At the WC level, Mg2Au3Cu (Cmmm) (remark: doubtful) shows a DOS near EF (about ±0.4 eV) of 0.258 states/eV per atom.
At the HISS level, tetragonal Pd5Au2Cu (I4/mmm) shows a DOS near EF (about ±0.4 eV) of 0.472 states/eV per atom.
According to r2SCAN meta-GGA, Ni incorporated on the Pd sublattice in orthorhombic PdSi (site fraction 1/16) has a DOS near EF (about ±0.4 eV) of 0.267 states/eV per atom.
According to GGA-PBEsol, a neutral Ge monovacancy (next to 6 Pt and 2 Si) in monoclinic Pt7PdGe2Si6 (Pm) (32-atom simulation cell) has a DOS near EF (about ±0.4 eV) of 0.252 states/eV per atom.
At the DFT-LDA level, monoclinic Co2Pt2Ni5 (C2/m) shows a DOS near EF (about ±0.4 eV) of 1.393 states/eV per atom, a spin polarisation of the electronic states near the Fermi level of -56.97 % and a largest local magnetic moment (spin contribution) of 1.723 μ_B.
At the r²SCAN+SOC level, a neutral Pt monovacancy (next to 3 Pt) in orthorhombic Ba2Pt3Ga (Pmm2) (24-atom simulation cell) shows a DOS near EF (about ±0.4 eV) of 0.443 states/eV per atom.
At the GGA-PBEsol level, a neutral Ag antisite on the Co site (next to 5 Ag, 2 Co and 5 Cu) in monoclinic Co2Ag3Cu2 (Cm) (35-atom simulation cell) shows a DOS near EF (about ±0.4 eV) of 0.905 states/eV per atom, a spin polarisation of the electronic states near the Fermi level of -66.06 %, a total spin magnetic moment of the cell of 14.46 μ_B and a largest local magnetic moment (spin contribution) of 1.647 μ_B.
According to r²SCAN+SOC, rhombohedral ordered HfTa2.5Nb0.5C3 (R3m) (intermediate pair configuration) has a DOS near EF (about ±0.4 eV) of 0.379 states/eV per atom.
At the r²SCAN+SOC level, a neutral In antisite on the Ti site in tetragonal Hf2Ti4In2C (I4/mmm) (36-atom simulation cell) shows a DOS near EF (about ±0.4 eV) of 0.869 states/eV per atom.
According to WC, a neutral Sn vacancy (site 3 of 3) in Sn3Ge5 (Cm) (32-atom cell) has a DOS near EF (about ±0.4 eV) of 0.178 states/eV per atom.
At the GGA-PBEsol level, a neutral Ca vacancy in Ca2RhN2 (I4/mmm) (25-atom cell) shows a DOS near EF (about ±0.4 eV) of 0.663 states/eV per atom.
According to HSE12, a neutral P-on-As antisite (site 2 of 3) in Nb3As2P (Imm2) (36-atom cell) has a DOS near EF (about ±0.4 eV) of 0.151 states/eV per atom.